Calculated properties

tetragonal CsLiBr2 (P4/nmm) by GGA-PBE → calculated band-gap energy 4.1 eV
rhombohedral Bi2Te3 (R-3m), isolated sheet, 3 layers by PET-MAD-S 1.6+D3(BJ) (machine-learned potential) → cleaving energy 0.3 J/m^2
Al3InAs2Sb2 (Fmm2) by GGA-PBEsol → crystal density 4.516 g/cc, mean nearest-neighbour distance 2.548 Å, lattice parameter along the a axis 8.478 Å, unit cell dimension b 8.513 Å, c-axis lattice parameter 12.01 Å, In–neighbour distance averaged over the 4 closest atoms 2.716 Å
monoclinic ZnSnO3 (C2/m) by GGA-PBEsol → min. optical phonon freq. at Γ (imag. as negative) 83.17 cm^-1
tetragonal Ba2CeSnO6 (P4/mmm) by MACE-MPA-0 (machine-learned potential) → heat of formation -2.8 eV atom⁻¹
tetragonal BaHfZn2 (P4/mmm) by rev-vdW-DF2 → calculated band-gap energy 0.0 eV
HfGeO4 (Pmn21) by GGA-PBEsol → heat of formation -2.6 eV atom⁻¹
ZrVCo2Si2 (Pmn21) by MACE-MPA-0 (machine-learned potential) → heat of formation -0.7 eV atom⁻¹